Computed values

[HSE] Hg3ZrO2F6 (P-3m1): calculated lowest direct bandgap = 3.80 eV, calculated E_gap with SO coupling = 3.63 eV, calculated spin-orbit-corrected direct band-gap energy = 3.73 eV
[r²SCAN] Sc5RuIn2 intermetallic (Pbam), Mössbauer hyperfine parameters of 99Ru: Ru IS vs. Ru metal = 0.18 mm/s, Mössbauer quadrupole coupling of ruthenium = -0.76 mm/s, EFG tensor eigenvalue Vzz for Ru = -9.85 ×10²¹ V/m², (Vxx − Vyy)/Vzz at the Ru site = 0.48
[r2SCAN+rVV10 shifted to the HSE06 gap] potassium gallium thorium bromide KGaThBr6 (P-31c): long-wavelength refractive index = 1.84, optical permittivity ε_opt = 3.37, refractive index at a wavelength of 589 nm = 1.89, zero-frequency electronic birefringence Δn(0) = 0.057, birefringence (λ = 589 nm) = 0.068, Abbe number = 24
[r²SCAN] Ag5Ga2Al4 (C2/m): density of states at the Fermi energy = 0.30 per eV per atom
[r²SCAN] strontium calcium tin nitride Sr3Ca4Sn3N2 (Cmmm): solar absorptance at zero transmittance = 62 %, visible transmittance T_vis at a film thickness of 10 nm = 36 %, hyperbolic bandwidth = 0.00 eV, mean ε2 over 800–2500 nm (interband only, no Drude term) = 6.7
[r²SCAN] YMgIn intermetallic (P6_3/mmc): interband ε2 at 0.5 eV = 27, interband ε2 at 0.75 eV = 19, interband ε2 at 1 eV = 18, interband ε2 at 1.25 eV = 29, interband ε2 at 1.5 eV = 30, interband ε2 at 2 eV = 29
[r2SCAN+U] francium sodium plutonium chloride Fr2NaPuCl6 (Fm-3m): NN Pu–Cl separation = 2.72 Å, NN Na–Cl separation = 2.76 Å, NN Fr–Cl separation = 3.87 Å
[r2SCAN+rVV10] AgCuCdSiTe4 (I-4): EFG tensor eigenvalue Vzz for Cd = 5.15 ×10²¹ V/m², (Vxx − Vyy)/Vzz at the Cd site = 0.00, EFG tensor eigenvalue Vzz for Si = 0.04 ×10²¹ V/m², (Vxx − Vyy)/Vzz at the Si site = 0.00, EFG tensor eigenvalue Vzz for Te = 39.7 ×10²¹ V/m², (Vxx − Vyy)/Vzz at the Te site = 0.39
[r²SCAN] CrMnIrGa intermetallic (F-43m): Cr 3d partial density of states at the Fermi level per eV per Cr atom = 0.68, Mn 3d partial density of states at the Fermi level per eV per Mn atom = 0.23, Ir 5d partial density of states at the Fermi level per eV per Ir atom = 0.31, Ga 4s partial density of states at the Fermi level per eV per Ga atom = 0.026, Ga 4p partial density of states at the Fermi level per eV per Ga atom = 0.20
[r²SCAN] LiTiO(PO4) (Pnma): me* = 14.00 m₀
[r2SCAN+rVV10] V2Te3Se (C2/m): bulk resistivity times mean free path along the axis where the product is largest = 61.8 ×10⁻¹⁶ Ω m², transport spin polarization = -30 %
[r²SCAN] YCoBC (P4/nmm): spectral reflectance R(λ) at 450 nm = 48 %, spectral reflectance R(λ) at 550 nm = 45 %, spectral reflectance R(λ) at 633 nm = 51 %, spectral reflectance R(λ) at 650 nm = 53 %
[r²SCAN] CdAlIO6 (P-31c): mh* (ab plane) = 6.3 m₀, effective hole mass along the crystallographic c axis = 3.7 m₀
[HSE] iron tantalum selenide FeTaSe4 (Pmn2_1): calculated VBM–CBM gap = 0.00 eV
[r²SCAN] Nb12MnAl3 intermetallic (Pmmm): EFG tensor eigenvalue Vzz for Mn = 0.22 ×10²¹ V/m², (Vxx − Vyy)/Vzz at the Mn site = 0.69, modulus of the manganese nuclear quadrupole coupling e²Qq/h = 1.79 MHz, highest Mn NQR frequency = 0.498 MHz
[GW (G0W0@r2SCAN)] monoclinic Sc2O3: calculated lowest direct bandgap = 6.20 eV, Z_VBM = 0.77, quasiparticle weight at the conduction band minimum = 0.80; vs experiment: Sc2O3 (bixbyite, Ia-3): band gap = 6.3 eV